First-principles data

Formula; Symmetry; System; Theory; Result
CSe2; Cmce; at 6 GPa; HISS; computed band gap 1.76 eV
half-Heusler TiIrAs; -; at 8 GPa; DD-r2SCANH; computed smallest direct gap 1.874 eV